First-principles data

SrCu2SiTe4 (space group I-42m) by HSE => calculated least direct gap 1.13 eV, density 5.30 g/cm³, energy above competing phases 65 meV/atom
Fe2O3 (space group C2/m) by HSE => calculated least direct gap 3.20 eV, density 4.81 g/cm³, energy above competing phases 29 meV/atom; vs measured: Fe2O3 (corundum, R-3c): smallest direct gap 2.58 eV (photoelectrochemical spectral response); Fe2O3 (trigonal, R-3c): density 5.24 g/cm³ (293 K)
ClI₅Lu₂ (space group No. 22) by HSE => calculated least direct gap 4.01 eV
BCl₃Mo₄S₈ (space group No. 174) by HSE => calculated least direct gap 2.17 eV